Simulation summary

[r2SCAN meta-GGA] Si–Ba–O glass (24.5 at.% Si, 13.2 at.% Ba and 62.3 at.% O) (remark: a learned potential made the glass): dielectric constant κ (static) = 8.43
[r2SCAN meta-GGA] glassy CoFeB (atomic ratio Co:Fe:B = 53:27:20) (remark: a learned potential made the glass): mass density (ρ) = 7.996 g cm⁻³, CN_avg = 12.2, average nearest-neighbor bond length = 2.426 angstrom, energy of formation = 0.00582 eV atom⁻¹